First-principles data

When rhombohedral PtNi2In4 (#166) (ε_[0001] = +3%, uniaxial) is calculated with MACE-MPA-0 (machine-learned potential), the volume is 20.2 A^3/atom.
We ran r2SCAN meta-GGA on triclinic ordered NiBr0.5Cl1.5 (#2) (P-1 ordered phase, 50% dissimilar pairs) and found that its average electron effective mass is 1.09 m0.
When triclinic C12H16Cl2AuN4O2 (#2) (under biaxial strain of +1.6% in the (001) plane) is calculated with optB88-vdW, the calculated energy gap is 0.00 eV.
When tetragonal AgAsF4 (#123) is calculated with HSE06 hybrid DFT (remark: doubtful), the hole effective mass (harmonic mean over directions) is 5.084 m0.
When SnAu2SbBi2 (Cm) (at 3 GPa) is calculated with optPBE-vdW, the calculated energy gap is 0.00 eV.
We ran LAK on Hf6InGaN (F-43m) (remark: doubtful: it includes the strain energy of another functional's geometry) and found that its E_form is -0.48 eV per atom.
When orthorhombic Ti5Tl3 (#65) is calculated with GGA-PBEsol, the net magnetic moment μ is 0.09 μ_B/atom.
We ran rev-vdW-DF2 on trigonal SrPbZn2O2S2 (#156) and found that its volume is 19.4 A^3/atom.
We ran r2SCAN+D3(BJ) on monoclinic C12H12S4 (#14) (remark: doubtful: two programs disagree under rVV10) and found that its average electron effective mass is 2.91 m0.
When monoclinic Ge5Se2I6 (#12) is calculated with rev-vdW-DF2, the volume is 31.2 A^3/atom.
We ran PBEsol+SOC on UCuBi2 (P4/nmm) (remark: not the ground state) and found that its electronic DOS in a window of about ±0.2 eV centered on the Fermi energy is 1.534 states/eV per atom, its largest on-site spin moment is 1.855 Bohr magnetons and its maximum on-site orbital magnetic moment (absolute value) is 3.041 Bohr magnetons.
When monoclinic TiSeS4 (#10) (under biaxial strain of -3.6% in the (100) plane) is calculated with r2SCAN meta-GGA, the median optical excitation energy is 2.539 eV.
We ran PET-OMat-S (machine-learned potential) on trigonal Ta3Nb2MoC6 (#156) and found that its volume is 11.2 A^3/atom.
We ran HSE06 hybrid DFT on orthorhombic Nb2Pd4InGa (#47) (shear strain of +2.25% between the [001] and [100] directions) and found that its electronic DOS in a window of about ±0.2 eV centered on the Fermi energy is 0.508 states/eV per atom, its strain energy per atom is 2.377 meV atom⁻¹ and its stress in shear is 2.093 GPa.
We ran HSE06 hybrid DFT on tetragonal Pb4SnS3Se2 (#139) (ε_[110] = +1%, uniaxial) and found that its lattice parameter a is 4.278 Å, its cell parameter along the c axis is 30.08 Å, its mass per unit volume is 7.248 g/cm^3, its mean nearest-neighbor separation is 2.949 Å, its distance from tin to the closest atom in its first coordination shell is 2.969 Å and its first-shell Sn bond distance (max.) is 3.042 Å.
When monoclinic CdSnSi2O7 (#5) is calculated with M08-SO, the lowest photon energy hν with α ≥ 10 μm⁻¹ is 9.222 eV, the reflectivity R(λ = 589 nm) is 5.097 %, the 589 nm refractive index is 1.583, the extinction coefficient at 589 nm is 0.000, the 193 nm refractive index is 1.678 and the extinction coefficient at 193 nm is 0.000.
We ran r2SCAN meta-GGA on ZnTiF6 (Fm-3m) and found that its volume is 14.6 A^3/atom.
When corundum-type Mg4Ta2O9 (under biaxial strain of +1.5% in the (0001) plane) is calculated with HSE06 hybrid DFT, the calculated energy gap is 5.79 eV.
We ran LDA+U on orthorhombic BiSbO4 (#65) and found that its calculated energy gap is 0.84 eV.
We ran r2SCAN meta-GGA on NbMoRuCo (F-43m) (-2.4% uniaxial strain along [111]) and found that its electronic DOS in a window of about ±0.2 eV centered on the Fermi energy is 0.880 states/eV per atom, its Fermi-surface average of vF is 3.239 10⁵ m/s, its spin polarization near EF is 2.86 % and its largest on-site spin moment is 1.933 Bohr magnetons.
When wurtzite-derived Mg2PN3 (+2.4% uniaxial deformation along [010], cell otherwise fixed) is calculated with HSE06 hybrid DFT, the mean nearest-neighbor separation is 1.784 Å, the distance from phosphorus to the closest atom in its first coordination shell is 1.618 Å and the first-shell P bond distance (max.) is 1.688 Å.
When trigonal CaMgPd2Si2 (#164) (+1% uniaxial deformation along [11-20], cell otherwise fixed) is calculated with GGA-PBEsol, the electronic DOS in a window of about ±0.2 eV centered on the Fermi energy is 0.423 states/eV per atom, the strain energy per atom is 1.114 meV atom⁻¹ and the uniaxial stress σ (positive in tension) is 1.835 GPa.
When triclinic C10H16O5 (#1) (under 2 GPa) is calculated with DD-r2SCANH, the calculated energy gap is 9.46 eV.
We ran r2SCAN meta-GGA on tetragonal V2GaS4 (#141) (ε_[110] = +2%, uniaxial) and found that its volume is 18.4 A^3/atom.
When cubic Mo3Cd (#223) is calculated with MS-B86bl, the electronic DOS in a window of about ±0.2 eV centered on the Fermi energy is 0.570 states/eV per atom.
We ran GGA-PBEsol on triclinic Cu4P3S4 (#2) (under biaxial strain of -2.4% in the (001) plane) and found that its calculated smallest direct gap is 1.066 eV.
When hexagonal NbMnIn (#194) is calculated with DFT-LDA, the volume is 15.9 A^3/atom.
We ran rVV10 on rhombohedral C4Cl3CoO4Si (#146) (ε_[11-20] = +0.75%, uniaxial) and found that its volume is 18.7 A^3/atom.
We ran r2SCAN+D3(BJ) on monoclinic C10H4Cl2N4Te4 (#14) and found that its average electron effective mass is 0.55 m0.
When tetragonal ordered CdS0.4Se0.6 (#139) is calculated with GGA-PBEsol, the calculated energy gap is 0.00 eV.
We ran PET-MAD-S 1.6 (machine-learned potential) on monoclinic SnPd2SbBi2 (#8) (remark: doubtful: it relaxed to a cell whose proportions differ from the given one's by over 8%) and found that its lowest ω_opt(Γ) (< 0 if imaginary) is 33.17 cm-1.
When tetragonal Sr2FeAsO6 (#87) (AFM, alternating (110) planes) is calculated with r2SCAN meta-GGA, the net magnetic moment μ is 0.00 μ_B/atom.